First-principles data

[r²SCAN+SOC] LiInThCl6 [P-31c, No. 163]: valence spin splitting = 0.00 meV, valence spin splitting coefficient α = 0.00 eV Å, conduction spin splitting = 0.00 meV, conduction spin splitting coefficient α = 0.00 eV Å